crystal & space group & case & method & remark & γ$_{surf}$ [J/m2] \\
\hline
TiPd$_{7}$Cu$_{4}$ & P$\bar{3}$m1 & (10$\bar{1}$0) slab, thickness t = 11.1 Å & DFT (LDA) & doubtful: it includes the strain energy of another functional's geometry & 2.19 \\
ordered Hg$_{0.5}$Zn$_{0.5}$S & Cm & (010) slab, thickness t = 9.8 Å & GAM & doubtful: it includes the strain energy of another functional's geometry & 0.27 \\
lanthanum titanium trioxide (LaTiO$_{3}$) & C2/m & (001) slab, thickness t = 11.7 Å & OFR2 & doubtful: it includes the strain energy of another functional's geometry & 1.50 \\
CaZrIr$_{2}$ & P4/mmm & (110) slab, thickness t = 9.1 Å & DFT (LDA) & doubtful: it includes the strain energy of another functional's geometry & 2.04 \\